Simulation summary

DFT-r2SCAN predicts that AgBa2O3Br (Cmcm, orthorhombic) has a net magnetization of 0.00 μB/atom.
DFT-r2SCAN predicts that SrNiRuB2 (P4/nmm) (remark: the magnetic order is undecided) has a net magnetization of 0.05 μB/atom.
DFT-r2SCAN predicts that NaLi2N3 (Pmmm) has a net magnetization of 0.00 μB/atom.
r2SCAN+U predicts that Mn2O3 (Iba2, orthorhombic) has a net magnetization of 0.00 μB/atom.